Simulation summary

RuCo2Ni2 in R-3m, #166, point defect Mn_Ni, 25% Mn doping / DFT (PBE) / unit cell dimension a: 2.559 angstrom / unit cell dimension c: 30.82 angstrom / average distance from the dopant site to its 12 nearest neighbors: 2.537 angstrom / relative change in volume per atom: -0.078 %
Co3NiSi8 in Fmmm, #69, point defect Ru_Co (site 2 of 2), 1 in every 6 substituted / DFT (PBE) / unit cell dimension a: 7.621 angstrom / b-axis lattice constant: 7.626 angstrom / unit cell dimension c: 10.90 angstrom / average distance from the dopant site to its 8 nearest neighbors: 2.423 angstrom / relative change in volume per atom: 2.372 %